When Ba2TaGaAs4 [I-4] is calculated with HSE06, the calculated E_g is 0.6 eV.